Calculations on Ca4Mg4Si3Ge (space group I4mm) (+1.5% biaxial strain in the (001) plane) with mBJ yield a theoretical minimum direct band gap of 0.315 eV.
Calculations on FeRh2S4 (space group P-1) with GGA-PBEsol yield a DOS within ~0.4 eV of EF of 0.545 states/eV per atom and a highest spin magnetic moment among all atomic sites of 1.033 Bohr magnetons.
With r²SCAN, we obtain for Y3Fe2B2N3 (space group I4/mmm) (spins ferromagnetic) a heat of formation of -1.30 eV/atom.
With r²SCAN, we obtain for AgCu4NiSn2 (space group Pmm2) (uniaxially strained by -1% along [010]) a maximum distance from Ag to its first-shell neighbors of 2.989 Å and a mean transverse normal strain of 0.324 %.